Computed values

- AuCuBi₂O₂S₂ (space group P4̄m2), at the lattice parameters of AgCuBi₂O₂S₂: rev-vdW-DF2 (remark: doubtful: the gap is so narrow that the bands may be inverted) electron effective mass m* 0.24 mₑ
- TaCoSe₅ (space group Cmcm), uniaxially strained by +2.25% along [100], zero transverse strain: HISS electronic DOS in a window of about ±0.4 eV centered on the Fermi energy 0.330 states/eV per atom
- Sn3GeS4Se4 (space group P2/m): r²SCAN+D3(BJ) (remark: doubtful) electron effective mass m* 0.49 mₑ
- ordered Ba₀.₂₅Sr₀.₇₅PtTe (space group C2/m), uniaxial strain ∥ [010]: -0.5%: PBEsol strain energy 0.148 meV per atom, uniaxial stress (+ tensile, − compressive) -0.374 GPa
- In₄MnPd₅ (space group P4/mmm): SevenNet-l3i5 (machine-learned potential) (remark: not the ground state) lowest zone-center optical phonon frequency (negative if imaginary) 34.72 cm^-1
- BaSrPb4O6 (space group Amm2): SevenNet-l3i5 (machine-learned potential) (remark: without LO-TO splitting) top zone-centre optical mode 445 cm^-1
- Ti₃Ga₂ (space group P4/mbm): r2SCAN computed bandgap energy 0.00 eV
- L12 PtNi3 (space group Pm-3m), +1.2% shear strain between [110] and [001]: r2SCAN reflectivity R(λ = 589 nm) 69.33 %, index of refraction at 589 nm 2.508, absorption index k at 589 nm 4.517, index of refraction at 193 nm 1.332, absorption index k at 193 nm 1.659
- C14H16N2O6 (space group P-1), at 2 GPa: PBEsol+D3(BJ) computed bandgap energy 1.65 eV
- YNiGe2 (space group Cmcm), +3% biaxial strain in the (010) plane: r2SCAN unit cell dimension a 4.225 angstrom, unit cell dimension b 16.17 angstrom, cell length c 4.229 angstrom, density 6.733 g/cc, mean nearest-neighbour (NN) spacing 2.508 angstrom, minimum first-shell distance around Ge 2.278 angstrom
- Pb₂Zn₃SeTe₄ (space group I4mm): r2SCAN unit cell dimension a 4.352 angstrom, cell length c 29.78 angstrom, density 7.066 g/cc, mean nearest-neighbour (NN) spacing 2.756 angstrom
- BaSrLaTaO₆ (space group Cm): B1WC threshold energy for strong absorption (10 per micrometer) 5.741 eV, reflectivity R(λ = 589 nm) 11.66 %, index of refraction at 589 nm 2.037, absorption index k at 589 nm 0.000, index of refraction at 193 nm 2.986, absorption index k at 193 nm 0.916